First-principles data

1. a-InGaZnO₄ at a low density of 5.24 g/cm³, In atom (neighbours O at 2.11, 2.15, 2.33 and 2.34 Å; nearest metal Ga at 2.95 Å; 1.94 Å from the defect) with the most spin in its sphere at an O vacancy (charge +1; the missing O was bonded to 1 In, 1 Ga and 2 Zn; nearest metals In at 1.9 Å, Zn at 2.3 Å, Zn at 2.4 Å, Ga at 2.7 Å and Zn at 3.6 Å): LAK on r²SCAN geometries (remark: a learned potential made the glass; this form is never the stable one in HSE06) s-channel spin population in the atom's projector augmented-wave sphere 0.189 electrons, atomic p spin population (PAW sphere) 0.085 electrons, spin-up minus spin-down d occupation in the atom's PAW sphere -0.006 electrons